| Compound | Space group | System | Method | Remark | Average electron effective mass [m₀] |
|---|---|---|---|---|---|
| SnGeSSe3 | #6 | - | r2SCAN+D3(BJ) | doubtful | 0.45 |
| InScGaAlO6 | R3 | - | DFT (LDA) | - | 0.36 |
| Ga2AlAsNP | C2221 | - | DFT-PBE | - | 0.10 |
| SnSi2Ge3 | #119 | - | GLLB-SC | - | 0.07 |
| ordered Sc0.6Al0.4N | #139 | - | DFT-PBE | - | 0.22 |
| Ga4AlAs4Sb | Cm | - | DFT-PBEsol | - | 0.04 |
| 2H-WSSe | - | - | DFT-PBE | - | 0.52 |
| NaLi3C2O6 | C2/m | - | r2SCAN+D3(BJ) | - | 0.77 |
| ordered Ga0.8Al0.2P | #119 | - | PBE+D3(BJ) | doubtful | 0.34 |
| InScAl2O6 | #8 | - | DFT (LDA) | - | 0.38 |
| Ga2ScAlO6 | #1 | - | DFT-PBEsol | - | 0.35 |
| ordered Zn0.75Cd0.25O | #215 | - | DFT-PBE | - | 0.07 |
| NiTiCl6 | R3 | sheet, 2 layers | PBE+D3(BJ) | doubtful | 6.67 |
| In3AlGa2Zn3O12 | Cm | - | DFT-PBEsol | - | 0.20 |
| In4Al4S3Se5 | #6 | - | PBE+D3(BJ) | doubtful | 0.20 |
| LiBiCl4 | #12 | - | r2SCAN+D3(BJ) | doubtful | 0.77 |
| Al2PAs | Pmn21 | - | DFT-PBEsol | doubtful | 0.31 |
| Ge8SSe5Te2 | #6 | - | optB88-vdW | - | 0.28 |
| SnSiGeC3 | Cm | - | DFT (LDA) | doubtful | 0.29 |
| ordered In0.5Ga0.5S | #160 | sheet, 2 layers | SCAN | - | 0.22 |
| NaLi2Ga3S3Se3 | P31m | - | RPBE | - | 0.42 |
| In2GaAl3Sb2As4 | #8 | - | DFT-PBEsol | - | 0.04 |
| Mg6S2Se3Te | #6 | - | DFT (LDA) | - | 0.19 |
| HfSn3Se3S5 | #8 | - | DFT-PBE | - | 0.62 |
| Na4Mg4Sb3P | #8 | - | BLYP | - | 0.12 |
| LuAlO3 | R32 | - | DFT-PBEsol | - | 0.41 |
| ZrGeSi4N8 | #6 | - | GLLB-SC | - | 0.60 |
| ordered Mg0.5Zn0.5I2 | #10 | sheet, 1 layer | rev-vdW-DF2 | - | 0.39 |
| In5GaSe5S | Cm | sheet, 1 layer | DFT (LDA) | - | 0.17 |
| W3MoS2O6 | #8 | - | DFT-r2SCAN | - | 0.74 |
| Bi2Sb2SeTe5 | #12 | - | r2SCAN+rVV10 | doubtful: the gap is so narrow that the bands may be inverted | 0.10 |
| In2Ga2AlAs5 | #8 | - | DFT-PBEsol | doubtful: the gap is so narrow that the bands may be inverted | 0.02 |